PBEsol on r2SCAN geometries run on RuAl (Pm-3m), Nb migration by the vacancy mechanism, on Al's site, paired with a vacancy of Al (remark: not checked against measurements; activation energies built on it missed their lab check) finished: migration barrier in all three dimensions = 3.69 eV, highest transition-state energy among the impurity hops, referenced to the ground-state impurity–vacancy complex = 3.69 eV
LAK on r2SCAN geometries run on amorphous In-Ga-Zn-O (In:Ga:Zn = 3:1:1), Ga atom (bonded to 5 O at 1.88 to 2.16 Å), defect-free, quenched sample 5 (remark: such values missed their lab check; a learned potential made the glass) finished: gallium-71 quadrupolar coupling C_Q = 11.2 MHz
r2SCAN run on diamond-cubic Ge (Fd-3m), Nb on Ge's site finished: distance of the Nb atom from the lattice site, charge 0 = 0.24 Å, distance of the Nb atom from the lattice site, charge -1 = 0.11 Å
a mean-field microkinetic model on r2SCAN+rVV10//rev-vdW-DF2 (worse than guessing on published processes) run on thermal-mode ALD of Ti5Si3, step 1 Ti(C6H6)2, step 2 Si2Cl6, step 3 H2, on the Ti5Si3(0001) growth surface with both Si and Ti in the terminating layer, doses: 10 Pa for 2 s then 100 Pa for 10 s then 100 Pa for 10 s, with 5 s purges (remark: this model missed its lab check; growth from the precursor alone may be false; the model has no sink for the precursor's carbon, so any that stays limits growth; some by-products' volatility is assumed; saturation is unsure, as dense layers rebuild the surface; no growth of Ti5Si3; that may be false, as this functional puts deposition too far uphill) finished: net per-cycle Si growth at 300 °C = -0.0096 atoms/nm², net per-cycle Ti growth at 300 °C = -0.016 atoms/nm²
r2SCAN+rVV10 run on a rearranged form of bare monoclinic ZrO2(001), after replacing 0.9 O per nm² by 2 Br each, 1.07 nm² cell (remark: from a provisional projection) finished: mean ICOHP per Br-Zr bond, added Br with 2 Zr neighbors = -2.80 eV, avg. Br-Zr bond order from ICOBI, added Br on 2 Zr = 0.47
HSE06 run on sapphire (Al2O3), Y_{Al}–Y_{Al} pair, charge +2, spin 1, about C1 symmetry, nucleus: O with 4 Al at 1.88 to 2.02 Å, 2.46 Å from the atom with the most spin finished: p-projected spin magnetization within the atom's PAW sphere = 0.094 electrons
DD-PBE0 on HSE06 geometries run on GaAs, S_{As}–V_{Ga} pair, charge -1, spin 1/2, about Cs symmetry, nucleus: Ga with 4 As at 2.43 to 2.48 Å, 2.43 Å from the atom with the most spin, mean of 2 alike finished: N↑ − N↓ in the atom's Voronoi cell = 0.009 electrons
r2SCAN+rVV10 run on clean InSb (110), reaction PH2C(CH3)3(g) → PHC(CH3)3* + H* (dissociative adsorption; PHC(CH3)3 goes to the In atom and H to the Sb atom) at two bonded surface atoms (bare In and bare Sb), 1.80 nm² cell finished: ZPE contribution to the surface reaction barrier Ea, referenced to the adsorbed reactant = -0.13 eV, change in the transition-state energy on including ZPE, versus separated reactants = -0.11 eV, zero-point energy correction to the adsorption energy before reaction = 0.02 eV, difference in zero-point energy between the product and the separated reactants (product minus reactants) = -0.06 eV
DD-PBE0 on HSE06 geometries run on GaN, Li_{Ga}–Si_{Ga} pair, charge 0, spin 1/2, about Cs symmetry, nucleus: N with 4 Ga at 1.95 to 1.96 Å, 2.99 Å from the atom with the most spin, mean of 2 alike finished: isotropic hyperfine parameter A_iso of ¹⁴N = 3.75 MHz, dipolar hyperfine coupling T of ¹⁴N (A∥ = A_iso + 2T) = 2.63 MHz, CQ(¹⁴N) = 0.23 MHz, N↑ − N↓ in the atom's Voronoi cell = 0.046 electrons
r2SCAN run on O interstitial near the amorphous Al2O3/amorphous InGaZn4O7 interface, 0.1 Å into the amorphous Al2O3 from interface 1, bonded to 2 O at charge +2, bonded to 2 Al + 3 Zn at charge -2 (remark: one site in one model; a metastable level in HSE06; the glass itself may hold the carrier; not converged with the cell's size; its depth differs with its charge; the same calculation in HSE06 missed its lab check) finished: Fermi level above the amorphous InGaZn4O7 VBM at which charge states +2 and +1 have equal formation energy = 0.47 eV
r2SCAN run on Ar at the Σ7 (321)/[-111] symmetric tilt GB in bcc Mo, substituting for Mo 0.6 Å from the boundary plane, one solute atom per 0.93 nm² (remark: this method missed its lab check) finished: solute segregation energy, referenced to a substitutional site in bulk Mo (negative values favour segregation) = -1.76 eV
PBEsol on HSE06 geometries run on monoclinic Ga2O3, Li_{Ga}–Sn_{Ga} pair, charge 0, spin 1/2, on the Ga site with 6 O at a mean 2.00 Å and the Ga site with 6 O at a mean 2.00 Å, about C1 symmetry, nucleus: Ga with 4 O at 1.80 to 1.88 Å, 3.31 Å from the atom with the most spin (remark: the isotropic part lacks core polarization) finished: A_iso(⁶⁹Ga) = -22.6 MHz, b(⁶⁹Ga) (axial hf term, A∥ = a + 2b) = 0.66 MHz